First-principles data

compound; system; method; remark; activation energy Ea measured from the adsorbed state [eV]; transition state energy ETS referenced to the non-interacting reactants [eV]; Ea,rev (from adsorbed products) [eV]
α-cristobalite SiO2(101) surface with 4.9 single silanol groups/nm²; "reaction O-WF5* + iPrOH → O-WF4(OiPr)* + HF (co-reactant's ligand exchange; following O-H* + WF6 → O-WF5* + HF; the grafted W is bonded to one O of the surface), calculated in a cell of 1.63 square nanometers"; RPBE//r2SCAN+rVV10; r2SCAN+rVV10 missed its lab check on barriers; 1.46; 1.10; 1.01